DFT results

Fe₂NiPtN (P4/mmm, tetragonal) by r2SCAN with spin-orbit coupling in second variation → magnetocrystalline anisotropy constant K (r2SCAN) 4.34 MJ/m³, r2SCAN MAE per magnetic atom 0.769 meV, orbital magnetic moment of the most magnetic atom (r2SCAN) 0.043 μ_B
BaTcBr₆ (R3̄m, rhombohedral) by r2SCAN with spin-orbit coupling in second variation → magnetocrystalline anisotropy constant K (r2SCAN) 0.24 MJ/m³, r2SCAN MAE per magnetic atom 0.365 meV, orbital magnetic moment of the most magnetic atom (r2SCAN) 0.016 μ_B
MnReCl₆ (R3, rhombohedral) by r2SCAN with spin-orbit coupling in second variation → magnetocrystalline anisotropy constant K (r2SCAN) -0.58 MJ/m³, r2SCAN MAE per magnetic atom -0.350 meV, orbital magnetic moment of the most magnetic atom (r2SCAN) 0.005 μ_B
YCo₃Ni₂ (P6/mmm, hexagonal) by r2SCAN with spin-orbit coupling in second variation → magnetocrystalline anisotropy constant K (r2SCAN) 3.25 MJ/m³, r2SCAN MAE per magnetic atom 0.332 meV, orbital magnetic moment of the most magnetic atom (r2SCAN) 0.104 μ_B